Simulation summary

Compound; Space group; Case; Method; Remark; Lattice thermal conductivity at 300 K (perpendicular to c) [W/(m K)]; Lattice thermal conductivity at 300 K (along c) [W/(m K)]
4H-carborundum; P6_3mc; substitutional antimony on the carbon site, 4H phase, C h-site, charge state 0, spin moment 1 μ_B per defect, defect density 1e20 cm^-3; HSE06 (partly with r²SCAN force constants) + T-matrix and Boltzmann transport; "the same calculation in r2SCAN missed its lab check; leaves out scattering by the defect's spin or reorientation; from a small supercell, whose images affect the defect strongly"; 155; 138
IGZO (ZnInGaO4); R3m; substitutional erbium on the gallium site, ordered approximant, 1×10²⁶ neutral defects/m³; PBEsol (partly with r²SCAN force constants) + T-matrix and Boltzmann transport; "the same calculation in r2SCAN missed its lab check; the real, disordered material conducts heat much less well"; 20.5; 16.2